DFT results

interstitial O at the asymmetric 48.9° Σ51 (1 -4 0)/(-10 -2 7) grain boundary in bcc Mo (site no. 2 of 121 in order of increasing energy from a machine-learning potential, 0.81 solutes per nm²) was studied in RPBE (remark: not checked against measurements), where its ΔE_seg (reference: solute at its most stable site in bulk Mo, negative = favourable) equals -2.56 eV.
Within r2SCAN, F-43m InAs with [Si_As] = 1.1×10²¹ cm⁻³ (6.25% of As sites) (without spin-orbit coupling, r2SCAN+rVV10 cell size and shape kept as before doping, periodically spaced neutral dopants) (remark: not checked against measurements) is found to have an εv − εF of 0.257 eV and a CBM position above EF of 0.421 eV.
Within rev-vdW-DF2 on r2SCAN+rVV10 geometries, the reaction Si-N + HCl → Si-Cl + H-N of one molecule with one Si-N bond in Si3N4 glass (min. found across such bonds) (remark: the same calculation in r2SCAN+rVV10 missed its lab check on reaction energies; a learned potential made the glass; the attacked bond doesn't fully break) is found to have a ΔrE relative to the infinitely separated molecule and glass, negative if exoergic of -0.08 eV.
Within r2SCAN+rVV10, initially bare Ag(100), after adsorbing 18.1 Br per nm² (1.33 nm² cell) (remark: a rebuilt layer, which a real surface needn't reach; from a provisional projection) is found to have a mean Ag–Ag back-bond ICOHP before modification (intact bonds, lifted surface Ag bonded to 4 added Br) of -0.77 eV and an average ICOHP of the intact back bonds to Ag after modification, for a lifted surface Ag atom bonded to 4 added Br of -0.42 eV.
Slip by 1/3[2-1-10] on the (0001) plane in zinc oxide (space group P63mc, No. 186) (shuffle set) was studied in LDA on r2SCAN geometries (remark: not checked against measurements), where its unstable stacking energy, atoms relaxed laterally as well as along the fault normal equals 1063 mJ/m².
The reaction O-H* + Ru(EtCp)(dmpd) → O-Ru(EtCp)* + Hdmpd (Ru(EtCp)(dmpd) = (2,4-dimethylpentadienyl)(ethylcyclopentadienyl)ruthenium) on Cu2O(100) surface bearing 5.6 bridging OH groups per nm², representing the native oxide of copper (lateral cell area 1.43 nm², under 10 Pa of gas) was studied in transition-state theory on optB88-vdW//r2SCAN+rVV10 (remark: r2SCAN+rVV10 missed its lab check on sticking probabilities; the saddle may be that of another motion), where its common logarithm of the rate coefficient for the reverse process (per second) at 250 °C equals 7.6 and its log10 of the reactive sticking probability at 250 °C equals -6.7.
Within r2SCAN, an interstitial O2 molecule in a-InGaZnO of composition In:Ga:Zn = 3:1:2 (charge -1, as a superoxide ion, with O bonded to Zn at 2.23 Å, In at 2.46 Å, and O bonded to Ga at 2.08 Å) (remark: a learned potential made the glass) is found to have an O–O bond distance of 1.331 Å, a highest harmonic LVM wavenumber of the defect in a rigid host of 1131 1/cm and an average net Bader charge on that O of -0.42 e.
the gas-phase reaction BiH2(SH) → BiH2 + SH was studied in PBE0-D3(BJ) (remark: not checked against measurements), where its bond dissociation energy at 298 K (as an enthalpy) equals 228.6 kJ/mol and its entropy change of the reaction at 298 K and 1 bar equals 134 J/(mol K).
Within rev-vdW-DF2, AlBrI3(ads) → AlI3(ads) + Br(ads) on Al3Sc(111) with mixed Al/Sc termination (remark: a lower path, on which other bonds change too, may exist) is found to have an Al–Br distance in the transition state, breaking bond of 4.14 Å, an imaginary frequency of the transition state (magnitude, rigid slab) of 12 1/cm, a Bader charge on the adsorbate in the transition state (net) of -0.90 e and a ZPE correction to Ea,fwd of -0.02 eV.
an isolated pair of neutral Be and Au atoms (lowest electronic state found, relative to the separate atoms) was studied in scalar-relativistic CCSD(T) (remark: not checked against measurements), where its interaction potential at an internuclear distance of 1 Å equals 41.28 eV, its interaction potential at an internuclear distance of 1.1 Å equals 25.30 eV, its interaction potential at an internuclear distance of 1.2 Å equals 15.30 eV, its interaction potential at an internuclear distance of 1.3 Å equals 8.905 eV, its interaction potential at an internuclear distance of 1.4 Å equals 4.741 eV and its interaction potential at an internuclear distance of 1.5 Å equals 2.022 eV.
Mg3In (space group R-3m) (r2SCAN structure) was studied in PBEsol + Boltzmann transport with a constant relaxation time (remark: the same calculation in r2SCAN missed its lab check on Hall coefficients for a constant mean free path), where its ordinary Hall coefficient R0 at 295 K in a weak field parallel to a (negative for electron-like carriers) equals 0.487 ×10⁻¹⁰ m³/C, its ordinary weak-field Hall coefficient at 295 K with the field along the c axis (negative for electron-like carriers) equals -0.553 ×10⁻¹⁰ m³/C and its direction-averaged ordinary low-field Hall coefficient RH at 295 K (negative for electrons) equals 0.140 ×10⁻¹⁰ m³/C.
the reactant complex of the gas-phase oxidative addition Ru(PhEt) + CH3OH → RuH(CH3O)(PhEt) (triplet; PhEt: ethylbenzene) was studied in r2SCAN-D4//ωB97X-D3(BJ) (ωB97X-V for some structures) (remark: not checked against measurements), where its enthalpy change from the free reactants at 298 K equals -71.4 kJ/mol.